crystal & system & theory & remark & configuration-coordinate difference ΔQ between the +3 and +1 charge states [amu^½ Å] \\
\hline
missing indium atom near the interface of In0.5Ga0.5As coherently grown on InP(001) & in In0.5Ga0.5As, 2.2 Å from interface 1, bonded to 4 As atoms & HSE06 & one site in one model; one charge is only metastable; the defect moves or rebonds away from this site; this method missed its lab check; includes rebonding & 32.1 \\